## B2PAs (I-42d), -1.5% uniaxial strain along [110]
PET-MAD-S 1.6 (machine-learned potential) results
atomic volume: 12.5 A^3/atom

## LaWF6 (Fm-3m)
r2SCAN+SOC results
average DOS within approximately ±0.2 eV of the Fermi level: 1.176 states/eV per atom